Calculated properties

- lanthanum- and germanium-doped Pca2_1 Hf0.5Zr0.5O2 with the two dopants on 12.5% and 6.25% of the cation sites respectively and 3.12% of the O sites vacant for charge compensation, zero pressure, one Hf13Zr13La4Ge2O62 SQS: r2SCAN+rVV10 volume per cation site 34.87 Å³, mean polar displacement of the anions from their fluorite sites 0.227 Å
- Si-doped orthorhombic Pbcn HfO2 with 6.25% of cation sites doped, coherent with the (001) plane of the polar phase at -3% biaxial strain, in its own most stable orientation, one SQS supercell (Hf30Si2O64): r2SCAN+rVV10 volume per cation site 35.00 Å³, mean in-plane stress (positive if tensile) -2.3 GPa
- P21/c ZrO2, on a (111) polar-phase template at +2% epitaxial strain, each phase in its own minimum-energy orientation: r2SCAN+rVV10 volume per cation site 33.93 Å³, mean in-plane stress (positive if tensile) -1.7 GPa
- HfO2:Al (Pca2₁, 6.25% cation-site substitution, 1.56% of O sites vacant for charge balance), (111) film, +2% biaxial strain, Hf30Al2O63 SQS cell, homogeneous polarization switching via Pbcm with O crossing the cation planes: r2SCAN+rVV10 volume per cation site (at the transition state) 33.22 Å³, theoretical band gap (at the transition state) 4.05 eV
- sphalerite-type GaN with Mg and Nb occupying 16.7% and 8.33% of the cation sublattice, respectively, zero pressure, one Ga36Mg8Nb4N48 SQS: r2SCAN+rVV10 volume per cation site 23.63 Å³
- polar orthorhombic (Pca21) Hf0.5Zr0.5O2 with Ti on 6.25% of the cation sites, stress-free, one quasi-random Hf15Zr15Ti2O64 cell, lowest unconstrained path found for polarization reversal in 32 formula units: r2SCAN+rVV10 volume per cation site (at the transition state) 33.42 Å³, theoretical band gap (at the transition state) 3.66 eV
- tetragonal (P42/nmc) Hf0.5Zr0.5O2:Ba with Ba at a cation-site fraction of 6.25% and compensating V_O at an O-site fraction of 3.12%, coherent with the (001) plane of the polar phase at +2% biaxial strain, in its own most stable orientation, one SQS supercell (Hf15Zr15Ba2O62): r2SCAN+rVV10 (remark: the tetragonal cell is distorted, and is tetragonal only on average) volume per cation site 35.15 Å³, mean in-plane stress (positive if tensile) 5.6 GPa
- Be-substituted wurtzite ZnO (33.3% cation-site substitution), zero pressure, one Zn32Be16O48 SQS: r2SCAN+rVV10 volume per cation site 19.75 Å³, c/a ratio 1.608, mean internal parameter u 0.3792
- Yb-doped rocksalt AlN with 33.3% of the cation sites substituted, zero pressure, one Al32Yb16N48 SQS: r2SCAN+rVV10 volume per cation site 20.67 Å³
- HfO2 with the monoclinic P21/c structure and 12.5% cationic substitution by Ce, coherent with the (111) plane of the polar phase at 0% biaxial strain, in its own most stable orientation, one SQS supercell (Hf28Ce4O64): r2SCAN+rVV10 (remark: the monoclinic phase is strongly distorted) volume per cation site 35.64 Å³, mean in-plane stress (positive if tensile) 2.4 GPa
- vacancy-compensated Mg-doped wurtzite Al0.75Sc0.25N (Mg on 12.5% of cation sites, vacancies on 4.17% of N sites), zero pressure, one Al30Sc12Mg6N46 SQS: r2SCAN+rVV10 volume per cation site 23.16 Å³, c/a ratio 1.528, mean internal parameter u 0.4046
- wurtzite AlN co-doped with Zn (16.7% of cation sites) and Hf (16.7% of cation sites), (0001) film, +2% epitaxial strain, one Al32Zn8Hf8N48 SQS supercell: r2SCAN+rVV10 volume per cation site 23.05 Å³, c/a ratio 1.511, mean internal parameter u 0.3959, mean in-plane stress (positive if tensile) 6.4 GPa
- polar orthorhombic (Pca21) ZrO2 with Gd on 12.5% of the cation sites and Nb on 12.5% of the cation sites, zero external stress, single Zr24Gd4Nb4O64 SQS cell, concerted ferroelectric switching via tetragonal geometry: r2SCAN+rVV10 (remark: 4f levels left out) volume per cation site (at the transition state) 34.59 Å³, theoretical band gap (at the transition state) 3.65 eV
- HfO2:Gd (Pca2₁, 6.25% cation-site substitution, 1.56% of O sites vacant for charge balance), (001) film, +1% epitaxial strain, one Hf30Gd2O63 SQS supercell: r2SCAN+rVV10 volume per cation site 34.03 Å³, mean polar displacement of the anions from their fluorite sites 0.265 Å, mean in-plane stress (positive if tensile) 4.4 GPa
- Lu-substituted wurtzite AlN (8.33% cation-site substitution), (0001) film, biaxial strain ε = -3%, one Al44Lu4N48 quasirandom cell, lowest-lying unconstrained +P to −P path found, 48 f.u.: r2SCAN+rVV10 volume per cation site (at the transition state) 21.30 Å³, c/a ratio (at the transition state) 1.714, theoretical band gap (at the transition state) 4.16 eV
- P21/c HfO2, on a (111) polar-phase template at -1% epitaxial strain, each phase in its own minimum-energy orientation: r2SCAN+rVV10 (remark: the monoclinic phase is strongly distorted) volume per cation site 34.54 Å³, mean in-plane stress (positive if tensile) -0.3 GPa
- Sc/Nb co-doped tetragonal HfO2 (P42/nmc) with 12.5% Sc and 12.5% Nb on the cation sites, zero pressure, one Hf24Sc4Nb4O64 SQS: r2SCAN+rVV10 volume per cation site 32.93 Å³
- rock salt Ga0.75Sc0.25N with Gd on 8.33% of the cation sites, stress-free, one quasi-random Ga32Sc12Gd4N48 cell: r2SCAN+rVV10 volume per cation site 21.08 Å³
- halite-structured Al0.67Sc0.33N with a cation-site Be occupancy of 18.8% and compensating nitrogen vacancies making up 6.25% of the N sublattice, zero pressure, one Al23Sc16Be9N45 SQS: r2SCAN+rVV10 volume per cation site 18.85 Å³
- Hf0.5Zr0.5O2:Sr (3.12 cat%) in the monoclinic P21/c phase with compensating V_O on 1.56% of sites, coherent with the (111) plane of the polar phase at +1% biaxial strain, in its own most stable orientation, one SQS supercell (Zr16Hf15SrO63): r2SCAN+rVV10 volume per cation site 33.37 Å³, mean in-plane stress (positive if tensile) -5.0 GPa
- wurtzite GaN with Sc on 50% of the cation sites, with the dopants filling adjacent basal planes in turn, stress-free, Ga24Sc24N48 cell, lowest unconstrained path found for polarization reversal in 48 formula units: r2SCAN+rVV10 volume per cation site (at the transition state) 26.12 Å³, c/a ratio (at the transition state) 1.610, theoretical band gap (at the transition state) 2.50 eV
- Sc-doped antipolar o-Hf0.5Zr0.5O2 (Pbca), Sc on 6.25% of cation sites, 1.56% compensating and 1.56% uncompensated V_O as fractions of O sites, zero pressure, one Hf15Zr15Sc2O62 SQS: r2SCAN+rVV10 volume per cation site 33.20 Å³
- Al,Nb co-doped antipolar orthorhombic Pbca HfO2 with 6.25% Al and 6.25% Nb on the cation sites, zero pressure, one Hf28Al2Nb2O64 SQS: r2SCAN+rVV10 volume per cation site 32.33 Å³
- wurtzite AlN co-doped with Ga (12.5% of cation sites) and Y (12.5% of cation sites), zero pressure, one Al36Ga6Y6N48 SQS: r2SCAN+rVV10 volume per cation site 22.57 Å³, c/a ratio 1.590, mean internal parameter u 0.3836
- In-substituted wurtzite GaN (16.7% cation-site substitution), 0 GPa, one Ga40In8N48 quasirandom supercell, lowest of the unconstrained ferroelectric switching paths found, 48 formula units: r2SCAN+rVV10 volume per cation site (at the transition state) 24.43 Å³, c/a ratio (at the transition state) 1.639, theoretical band gap (at the transition state) 1.70 eV
- rock salt Al0.75Sc0.25N with Be on 18.8% of the cation sites and compensating vacancies on 6.25% of the N sites, stress-free, one quasi-random Al27Sc12Be9N45 cell: r2SCAN+rVV10 volume per cation site 18.16 Å³
- AlN in the wurtzite structure, (0001) growth plane, 0% biaxial strain: r2SCAN+rVV10 volume per cation site 20.74 Å³, c/a ratio 1.602, mean internal parameter u 0.3817, mean in-plane stress (positive if tensile) 0.0 GPa
- layered hexagonal Al0.75Sc0.25N alloyed with Y (16.7% of the cation sublattice), flat layers imposed, wz (0001) in-plane lattice, ε∥ = -2%, 1 SQS, Al28Sc12Y8N48: r2SCAN+rVV10 volume per cation site 22.02 Å³, c/a ratio 1.435, mean in-plane stress (positive if tensile) -28.1 GPa
- wurtzite-type Al0.83Sc0.17N with charge-balanced vacancy concentrations of 2.08% on the cation sublattice and 2.08% on the N sublattice, stress-free, one Al39Sc8N47 SQS, homogeneous ferroelectric reversal along the path through the layered-hexagonal nonpolar reference: r2SCAN+rVV10 volume per cation site (at the transition state) 20.77 Å³, c/a ratio (at the transition state) 1.295, theoretical band gap (at the transition state) 1.54 eV
- polar orthorhombic (Pca21) HfO2 with Ti on 6.25% of the cation sites, (001) film at -1% biaxial strain, one quasi-random Hf30Ti2O64 cell: r2SCAN+rVV10 volume per cation site 32.37 Å³, mean polar displacement of the anions from their fluorite sites 0.294 Å, mean in-plane stress (positive if tensile) -5.0 GPa
- antipolar orthorhombic (Pbca) HfO2 with Sr on 9.38% of the cation sites and compensating vacancies on 4.69% of the O sites, stress-free, one quasi-random Hf29Sr3O61 cell: r2SCAN+rVV10 volume per cation site 33.94 Å³
- polar orthorhombic (Pca21) HfO2 with Mg on 3.12% of the cation sites and compensating vacancies on 1.56% of the O sites, (111) film at +1% biaxial strain, one quasi-random Hf31MgO63 cell, uniform polarization reversal through the tetragonal structure: r2SCAN+rVV10 (remark: the tetragonal structure is distorted) volume per cation site (at the transition state) 33.36 Å³, theoretical band gap (at the transition state) 4.80 eV